Computed values

Q: What does r²SCAN give for Nb on B's site in cubic BAs (space group F-43m) (remark: this charge state isn't settled)?
A: The d_NN(Nb–B) at q = 0 is 2.13 Å and the off-centre displacement of the Nb atom at charge 0 is 2.03 Å.